First-principles data

1. Tl2PuO2Cl4 [C2/m]: r²SCAN+rVV10 elastic constant C11 32.5 GPa, elastic constant C12 17.6 GPa, elastic constant C13 13.9 GPa, elastic constant C22 42.5 GPa, elastic constant C23 21.0 GPa, elastic constant C33 35.9 GPa
2. calcium carbide (CaC6) [P63/mmc, No. 194]: r2SCAN resistivity–mean free path product along the worst axis 30.3 ×10⁻¹⁶ Ω m²